* Sb₂AlNAs₂ in I4̄m2, no. 119, constrained to the In₂AlNAs₂ lattice: r2SCAN mean nearest-neighbor separation 2.291 Å, mean bond length between the Sb site and its 2 nearest neighbours 2.183 Å
* nickel silver germanide Ni₂AgGe in Fm3̄m, no. 225, constrained to the Ni₂AgSn lattice: PBEsol mean nearest-neighbor separation 2.636 Å, mean bond length between the Ge site and its 8 nearest neighbours 2.636 Å
* cobalt aluminide in P4/mmm, no. 123, constrained to the TaAl lattice: PBEsol mean nearest-neighbor separation 2.805 Å, mean bond length between the Co site and its 12 nearest neighbours 2.851 Å
* L21 TiRu₂Al, constrained to the WRu₂Al lattice: PBEsol mean nearest-neighbor separation 2.628 Å, mean bond length between the Ti site and its 8 nearest neighbours 2.628 Å
* tantalum tungsten silicide TaWSi in P3m1, no. 156, constrained to the TaNbSi lattice: PBEsol mean nearest-neighbor separation 2.561 Å, mean bond length between the W site and its 6 nearest neighbours 2.636 Å
* Ru-Cu-Ti compound RuCuTi₂ in P4/mmm, no. 123, constrained to the RuCuAl₂ lattice: PBEsol mean nearest-neighbor separation 2.567 Å, mean bond length between the Ti site and its 14 nearest neighbours 2.742 Å
* CsCl-type SrCd, applied [001]–[110] shear of +1.12%: PBEsol mean nearest-neighbor separation 3.429 Å, distance from cadmium to the closest atom in its first coordination shell 3.429 Å, d_max from Cd to its first coordination shell 3.465 Å
* magnesium zinc oxide MgZn₂O₃ in I4/mmm, no. 139, -2.25% strain along the [001] axis, no transverse cell relaxation: PBEsol mean nearest-neighbor separation 2.070 Å, distance from oxygen to the closest atom in its first coordination shell 2.062 Å, d_max from O to its first coordination shell 2.128 Å
* cassiterite (tin dioxide), (001) in-plane biaxial strain of +1.5%, no out-of-plane cell relaxation: PBEsol mean nearest-neighbor separation 2.084 Å, distance from tin to the closest atom in its first coordination shell 2.084 Å, d_max from Sn to its first coordination shell 2.104 Å
* rutile-type rhodium dioxide, (110) in-plane biaxial strain of -4.5%, no out-of-plane cell relaxation: PBEsol mean nearest-neighbor separation 1.873 Å, distance from rhodium to the closest atom in its first coordination shell 1.841 Å, d_max from Rh to its first coordination shell 1.925 Å
* rubidium telluride in Fm3̄m, no. 225, constrained to the K₂Te lattice: PBEsol mean nearest-neighbor separation 3.491 Å, mean bond length between the Rb site and its 4 nearest neighbours 3.491 Å
* wurtzite AlN in P63mc, +2.4% biaxial strain in the (0001) plane, other dimensions held: PBEsol mean nearest-neighbor separation 1.927 Å, distance from aluminum to the closest atom in its first coordination shell 1.927 Å, d_max from Al to its first coordination shell 1.931 Å
* indium gallium arsenide In₃GaAs₄ in P4̄m2, no. 115, constrained to the In₃GaP₄ lattice: PBEsol mean nearest-neighbor separation 2.481 Å, mean bond length between the As site and its 4 nearest neighbours 2.499 Å
* cesium sodium yttrium bromide Cs₂NaYBr₆ in Fm3̄m, no. 225, constrained to the Cs₂NaYCl₆ lattice: r2SCAN mean nearest-neighbor separation 2.897 Å, mean bond length between the Br site and its 2 nearest neighbours 2.684 Å
* A15 trivanadium silicide, constrained to the V₃Co lattice: PBEsol mean nearest-neighbor separation 2.363 Å, mean bond length between the Si site and its 12 nearest neighbours 2.566 Å
* NaTl-type lithium aluminide, +3% strain along the [111] axis, no transverse cell relaxation: PBEsol mean nearest-neighbor separation 2.744 Å, distance from lithium to the closest atom in its first coordination shell 2.742 Å, d_max from Li to its first coordination shell 2.829 Å
* sodium aluminum silicide NaAlSi in P4/nmm, no. 129, (001) in-plane biaxial strain of +2%, no out-of-plane cell relaxation: PBEsol mean nearest-neighbor separation 2.770 Å, distance from sodium to the closest atom in its first coordination shell 3.148 Å, d_max from Na to its first coordination shell 3.580 Å
* Ag-Cu-Sn compound AgCuSn₂ in Pmm2, no. 25, constrained to the AgCuAl₂ lattice: PBEsol mean nearest-neighbor separation 2.654 Å, mean bond length between the Sn site and its 12 nearest neighbours 2.758 Å
* TiTaCN in P3m1, on the lattice of ZrTaCN: PBEsol mean nearest-neighbor separation 2.224 Å, mean bond length between the Ti site and its 6 nearest neighbours 2.251 Å
* SrGaSiH in P3m1, no. 156, under biaxial strain of -1% in the (0001) plane: PBEsol (remark: doubtful) mean nearest-neighbor separation 2.089 Å
* rubidium lutetium sulfide RbLuS₂ in R3̄m, no. 166, constrained to the KLuS₂ lattice: PBEsol mean nearest-neighbor separation 2.788 Å, mean bond length between the Rb site and its 6 nearest neighbours 3.160 Å
* hexagonal diamond silicon, (101̄0) in-plane biaxial strain of +3%, no out-of-plane cell relaxation: r2SCAN mean nearest-neighbor separation 2.377 Å, distance from silicon to the closest atom in its first coordination shell 2.377 Å, d_max from Si to its first coordination shell 2.433 Å
* titanium trialuminide in Cmmm, no. 65, constrained to the CuAl₃ lattice: PBEsol mean nearest-neighbor separation 2.721 Å, mean bond length between the Ti site and its 12 nearest neighbours 2.750 Å
* GaAlO3 in R3m, +1.5% biaxial strain in the (0001) plane, other dimensions held: rev-vdW-DF2 mean nearest-neighbor separation 1.878 Å, distance from aluminum to the closest atom in its first coordination shell 1.917 Å, d_max from Al to its first coordination shell 2.115 Å
* Ta-Mo compound TaMo₃ in P4/mmm, no. 123, constrained to the WMo₃ lattice: PBEsol mean nearest-neighbor separation 2.707 Å, mean bond length between the Ta site and its 8 nearest neighbours 2.736 Å
* rock salt niobium carbide, (111) in-plane biaxial strain of +1.6%, no out-of-plane cell relaxation: PBEsol mean nearest-neighbor separation 2.249 Å, distance from niobium to the closest atom in its first coordination shell 2.249 Å, d_max from Nb to its first coordination shell 2.249 Å
* magnesium platinum antimonide MgPtSb in F4̄3m, no. 216, constrained to the YPtSb lattice: PBEsol mean nearest-neighbor separation 2.827 Å, mean bond length between the Mg site and its 4 nearest neighbours 2.827 Å
* brucite-type H₂CdO₂, (0001) in-plane biaxial strain of -2.4%, no out-of-plane cell relaxation: PBE+D3(BJ) mean nearest-neighbor separation 1.247 Å
* GeSi3 in P3m1, +1.6% biaxial strain in the (0001) plane, other dimensions held: PBEsol mean nearest-neighbor separation 2.392 Å, distance from silicon to the closest atom in its first coordination shell 2.378 Å, d_max from Si to its first coordination shell 2.432 Å
* Ge₃Si in P3m1, no. 156, (0001) in-plane biaxial strain of -4.5%, no out-of-plane cell relaxation: r2SCAN mean nearest-neighbor separation 2.343 Å, distance from germanium to the closest atom in its first coordination shell 2.330 Å, d_max from Ge to its first coordination shell 2.419 Å
* alpha-beryllium sulfate, (001) in-plane biaxial strain of +2.4%, no out-of-plane cell relaxation: PBEsol mean nearest-neighbor separation 1.506 Å, distance from oxygen to the closest atom in its first coordination shell 1.482 Å, d_max from O to its first coordination shell 1.628 Å
* BaGaGeH in P3m1, on the lattice of SrGaGeH: r2SCAN (remark: doubtful) mean nearest-neighbor separation 2.095 Å